[MACE-MPA-0 (machine-learned potential)] Mn4SSeTe2 (space group R3m, no. 160): incompressibility = 37 GPa
[PET-OMat-S (machine-learned potential)] Ge2LaPt2 (space group I4/mmm, no. 139), 8 GPa: average volume per atom = 18.7 Å^3/atom
[DFT-PBE] CNTaTi (space group P4/mmm, no. 123), +5.4% shear, axes [001] and [100]: DOS within ~0.2 eV of E_F = 0.351 states/eV per atom, average v_F = 7.778 10⁵ m/s, strain energy = 15.14 meV/atom, shearing stress = 8.707 GPa
[DFT-r2SCAN] KMgCO3F (space group P-6m2): electron effective mass = 0.53 m_0